{"compound": "hexagonal SrPdO3", "space_group": "P6322", "method": "B3PW91", "calculated band gap [eV]": 3.75}
{"compound": "tetragonal Cd2PtAg", "space_group": "P4/mmm", "method": "r2SCAN-L", "calculated band gap [eV]": 0.00}
{"compound": "monoclinic Cs2Rb2Li2BiSb", "space_group": "Pm", "method": "WC", "calculated band gap [eV]": 0.68}
{"compound": "TiMoAl2", "space_group": "Imm2", "method": "PBEsol", "calculated band gap [eV]": 0.00}
{"compound": "monoclinic Ag2InAlS2Se2", "space_group": "C2", "method": "OFR2", "calculated band gap [eV]": 0.99}
{"compound": "trigonal GaAlTeS", "space_group": "P3m1", "system": "-2.4% biaxial strain in the (0001) plane, other dimensions held", "method": "DD-r2SCANH", "calculated band gap [eV]": 1.32}
{"compound": "Na2ZrBr6", "space_group": "Fm-3m", "method": "LDA", "calculated band gap [eV]": 2.45}
{"compound": "chalcopyrite ZnGeAs2", "system": "-1% uniaxial strain along [100]", "expt.": "unstrained ZnGeAs2 (I-42d): band gap = 1.15 eV", "method": "DD-r2SCANH", "calculated band gap [eV]": 0.94}